First-principles data

CuAlTeO6 [P42nm], (100) surface, ending in 3 O over CuAlTe, pattern: 2 of 2 that end so, from the bulk band edges by DFT-r2SCAN => ionization potential 8.15 eV
Tl2PbCu(NO2)6 [Fmmm], (010) surface, ending in half a plane of Tl2O4 over N, from the bulk band edges by DFT-r2SCAN => ionization potential 5.39 eV
Sr3Al2As4 [C2/c], (110) surface, ending in AlAs over Sr, from the bulk band edges by DFT-HSE06 => ionization potential 3.91 eV
(010)-oriented NdNiB5O10 surface [P2_1/c, No. 14], terminated by half a plane of O, with 2 B (out of NiB2O2), O, BO (out of BO2), O (out of BO2), NiO2 (out of NiB2O2), O, half a plane of O, NdB2, O, O, O, O, NdB2, 2 O, O, NiB2O2, O, BO2 and BO2 beneath, from the bulk band edges by r²SCAN+U (remark: 4f levels left out) => ionization potential 7.29 eV
(001)-oriented perovskite SrBiO3 surface, O-terminated, with 2 Sr beneath, from the bulk band edges by DFT-HSE06 => ionization potential 3.56 eV
spinel Cu2GeO4 [I41/amd], (110) surface, ending in half a plane of Cu2O4 over Ge, Cu2O4, Ge, Cu2O4, Ge and Cu2O4, from the bulk band edges by DFT-r2SCAN => ionization potential 7.37 eV
(10-10)-oriented ferric selenite surface [P6_3/m, No. 176], O-terminated, with Se and 2 O beneath, from the bulk band edges by DFT-HSE06 => ionization potential 8.42 eV
CaCu3O4 [Pm-3n], (110) surface, ending in half a plane of CuO2 over Cu, from the bulk band edges by DFT-r2SCAN => ionization potential 5.69 eV
Co(VO)2(PO4)2 [P21/c], (010) surface, ending in P over CoO4, from the bulk band edges by DFT-HSE06 => ionization potential 7.52 eV
AgInTeSe [Cc], (11-1) surface, ending in Se over In, from the bulk band edges by DFT-HSE06 => ionization potential 5.73 eV
(010)-oriented Sr2Fe3O3Se2 surface [Pbam, No. 55], Se-terminated, with Sr beneath, from the bulk band edges by DFT-HSE06 => ionization potential 4.41 eV
In2GeSe4 [C2/m], (110) surface, ending in Se over In, from the bulk band edges by DFT-HSE06 => ionization potential 5.28 eV
Mg(NO3)2 [Pa-3], (100) surface, ending in O over NO, from the bulk band edges by DFT-r2SCAN => ionization potential 9.23 eV
(10-11)-oriented BaPb2(CO3)2F2 surface [R-3m, No. 166], Pb-terminated, with O (out of 3 O), F, C, 2 O (out of 3 O) and Ba beneath, from the bulk band edges by DFT-HSE06 => ionization potential 6.09 eV
(111)-oriented barium yttrium oxide surface [Fd-3m, No. 227], terminated by half a plane of Y, with Ba beneath, from the bulk band edges by DFT-HSE06 => ionization potential 2.66 eV
(100)-oriented TiSn7O16 surface [Immm, No. 71], terminated by 4 O, with TiSn7O8 beneath, from the bulk band edges by DFT-HSE06 => ionization potential 9.05 eV
(0001)-oriented SrMg2Sb2 surface [P-3m1, No. 164], Mg-terminated, with Sb beneath, from the bulk band edges by DFT-HSE06 => ionization potential 4.12 eV
(112)-oriented BaLa2MnS5 surface [I4/mcm, No. 140], terminated by half a plane of Mn2S2, with S beneath, from the bulk band edges by DFT-HSE06 => ionization potential 5.72 eV
(010)-oriented Sc2V3O8 surface [P-1, No. 2], O-terminated, with O and ScV beneath, from the bulk band edges by DFT-HSE06 => ionization potential 4.92 eV
(101)-oriented SrCu2(SeO3)2Cl2 surface [P2_1, No. 4], Cl-terminated, with CuCl, SeO and SrO beneath, from the bulk band edges by DFT-HSE06 => ionization potential 8.46 eV
(110)-oriented Ba3In2P4 surface [C2/c, No. 15], Ba-terminated, with P beneath, from the bulk band edges by DFT-HSE06 => ionization potential 3.37 eV
(011)-oriented BaDy2NiO5 surface [Immm, No. 71], terminated by half a plane of Ba, with O beneath, from the bulk band edges by r²SCAN+U (remark: 4f levels left out) => ionization potential 2.99 eV
ferroselite (iron diselenide), (010) surface, Se-terminated, with Fe beneath, from the bulk band edges by DFT-r2SCAN => ionization potential 5.02 eV
(110)-oriented BaFeN2 surface [Cmce, No. 64], BaN-terminated, with N beneath, from the bulk band edges by DFT-HSE06 => ionization potential 3.74 eV